Mo₂SnS₆ (space group P3m1), neutral tin-on-sulfur antisite (site 4 of 6), 36 atoms per supercell by LDA => calculated gap between filled and empty levels 0.106 eV
In5Al2As4Sb3 (space group Cm), neutral Al vacancy (next to 3 As and 1 Sb), 28-atom cell by r²SCAN => calculated gap between filled and empty levels 0.000 eV